First-principles data

Crystal; Case; Theory; Remark; Al 2p3/2 core-level shift with respect to the substrate line [eV]; Initial-state Al 2p3/2 chemical shift referenced to the substrate signal [eV]; Relaxation contribution to the Al 2p3/2 chemical shift with respect to the substrate peak [eV]
hydroxylated α-Al2O3(0001), with 5.1 terminal OH and 5.1 bridging OH per nm²; "surface Al atom (bonded to 4 O, and to N of the adsorbate; 1.6 Å below the adsorbate-free surface's top heavy atom) beside intact adsorbed aniline, coverage 0.73 per nm²"; r2SCAN ΔSCF on r2SCAN+rVV10 geometries; "at best metastable, as a reacted form is lower; a bond of the surface opens"; 0.54; 0.32; 0.22
clean AlN(10-10) slab; "surface Al atom (bonded to 3 N, and to F of the adsorbate; 0.1 Å below the adsorbate-free surface's top heavy atom) beside intact adsorbed octafluorocyclobutane, surface coverage 1.08 nm⁻²"; r2SCAN ΔSCF on r2SCAN+rVV10 geometries; its lab check passed, but had no case like this; 0.90; 0.69; 0.21